Calculated properties

Compound & Space group & Case & Theory & Remark & Result \\
\hline
cubic indium sesquioxide & - & C$_{O}$-C$_{O}$ associate, charge +4, C1 symmetry, local vibrational mode: the 2nd highest of 6 found about its light atoms & PBEsol at r²SCAN's lattice & its lab check passed, but had no case like this; further local modes may be missing & harmonic wavenumber 1198 cm-1 \\
Ge(100)-(2×1) with 0.5 ML OH and 0.5 ML H (one of each on every dimer, OH all on one side of the row) & - & band of the skeletal bend at N bonded to two C and Hf (mixed with the skeletal bend at Hf bonded to three N and O; rock of CH3 bonded to C; 2 modes per cell) at the reacting site after the step O-H* + Hf(NEtMe)4 → O-Hf(NEtMe)3* + HNEtMe, simulation cell of 1.3 nm² & PBEsol & the product may have lower forms & harmonic wavenumber (intensity-weighted mean) 429 cm-1 \\
β-Si3N4(0001) with 6.0 NH2 and 6.0 NH per nm² & - & band of the wag of CH2 bonded to two C (one mode per cell) at the reacting site after the step N-H* + Si(nPr)Cl3 → N-Si(nPr)Cl2* + HCl, 1.5 nm² cell & r²SCAN+rVV10 & such values missed their lab check in r2SCAN+rVV10; the product may have lower forms & harmonic wavenumber 1360 cm-1 \\
hafnium zirconate & Pc & H$_{i}$ center, polar orthorhombic phase, Hf and Zr in alternate (001) planes, charge -1, C1 symmetry, local vibrational mode: the 2nd highest of 3 & HSE06 at r²SCAN's lattice & - & harmonic wavenumber (96-site cell, one k-point) 1319 cm-1 \\
4H-carborundum & - & Si$_{C}$-H$_{i}$ associate, 4H polytype, charge -1, Cs symmetry, local vibrational mode: the 2nd highest of 3 & RPBE at r²SCAN's lattice & - & harmonic wavenumber 1427 cm-1 \\
amorphous SiO$_{2}$ with 4.1 OH/nm² & - & gain peak (mostly the antisymmetric C-H stretch of CH3 bonded to N) in the infrared difference spectrum (after less before, reacting groups only, field normal to the surface, 20 cm-1 line width) of the step O-H* + SiMe2(NMe2)2 → O-SiMe(NMe2)2* + CH4, simulation cell of 1.5 nm² & r²SCAN+rVV10 & such values missed their lab check in r2SCAN+rVV10; one small patch, and a learned potential made the glass; the product may have lower forms & harmonic wavenumber 3109 cm-1 \\
indium gallium zinc oxide & P2/m & Al$_{Zn}$-O$_{i}$ associate, Ga and Zn ordered in rows, charge -1, C1 symmetry, local vibrational mode: the highest of 5 found about its light atoms & RPBE at r²SCAN's lattice & its lab check passed, but had no case like this; further local modes may be missing & harmonic wavenumber (84-site cell, one k-point) 919 cm-1 \\
diamond cubic elemental silicon & Fd$\bar{3}$m & N$_{Si}$ center, charge -1, C3v symmetry, local vibrational mode: the only one, 2-fold degenerate & HSE06 at r²SCAN's lattice & - & harmonic wavenumber (64-site cell, one k-point) 703 cm-1 \\
monoclinic HfO2 & P21/c & Si on Hf's site next to interstitial Cu, charge -1, C1 symmetry, local vibrational mode: the highest of 2, mainly a stretch of O-Si & RPBE at r²SCAN's lattice & its lab check passed, but had no case like this; may lie within the host's longitudinal optical band & harmonic wavenumber 842 cm-1 \\
(NH$_{2}$ + H)/AlN(10$\bar{1}$0) at full coverage (one NH$_{2}$ atop each surface Al, one H atop each surface N) & - & gain peak (mostly the N-C stretch of CH3 bonded to N) in the infrared difference spectrum (after less before, reacting groups only, field normal to the surface, 20 cm-1 line width) of the step N-H* + Hf(NEtMe)4 → N-Hf(NEtMe)3* + HNEtMe, simulation cell of 0.9 nm² & r²SCAN+rVV10 & noisy force constants; the product may have lower forms & harmonic wavenumber 1048 cm-1 \\
gaseous LuI2 & - & name: lutetium diiodide & ωB97X-D3(BJ) & - & harmonic wavenumber (mode 1 of 3 in ascending order) 20 cm-1; harmonic wavenumber (mode 2 of 3 in ascending order) 166 cm-1; harmonic wavenumber (mode 3 of 3 in ascending order) 219 cm-1 \\
wurtzite gallium mononitride & P6$_{3}$mc & Zn$_{Ga}$-H$_{i}$ associate, charge 0, C3v symmetry, local vibrational mode: the 3rd highest of 3, mostly of atoms other than the defect's H, in a phonon gap & RPBE at r²SCAN's lattice & its lab check passed, but had no case like this & harmonic wavenumber 500 cm-1 \\
gaseous SFBr⁻ & - & doublet, anion of: bromofluorosulfur & ωB97X-D3(BJ) & - & harmonic wavenumber (mode 1 of 3 in ascending order) 108 cm-1; harmonic wavenumber (mode 2 of 3 in ascending order) 174 cm-1; harmonic wavenumber (mode 3 of 3 in ascending order) 557 cm-1 \\
α-Al2O3 & R-3c & interstitial H next to interstitial O, charge -1, C1 symmetry, local vibrational mode: the 3rd highest of 5, shared by the defect's O and H & HSE06 at r²SCAN's lattice & - & harmonic wavenumber (80-site cell, one k-point) 1076 cm-1 \\
gaseous ICN⁻ & - & doublet, anion of: cyanogen iodide & ωB97X-D3(BJ) & - & harmonic wavenumber (mode 1 of 4 in ascending order) 77 cm-1; harmonic wavenumber (mode 2 of 4 in ascending order) 78 cm-1; harmonic wavenumber (mode 3 of 4 in ascending order) 204 cm-1; harmonic wavenumber (mode 4 of 4 in ascending order) 2222 cm-1 \\
OH-terminated monoclinic ZrO$_{2}$($\bar{1}$11) (4.5 bridging OH nm⁻²) & - & band of the rock of CH3 bonded to Si (the highest in wavenumber of 3 such; 3 modes per cell) at the reacting site after the step O-H* + SiMe3(NMe2) → O-SiMe3* + HNMe2, simulation cell of 1.3 nm² & rev-vdW-DF2 & such values missed their lab check in r2SCAN+rVV10; the product may have lower forms & harmonic wavenumber (intensity-weighted mean) 837 cm-1 \\